Calculated properties

r2SCAN+rVV10 run on 6-layer MoS₂ multilayer with the stacking sequence AbA CaC AbA CaC AbA BcB, registry given bottom first, anions in caps (remark: not checked against measurements) finished: fraction of the CBM probability density in layer 5 from the bottom = 0.00 %, fraction of the CBM probability density in layer 6 from the bottom = 0.00 %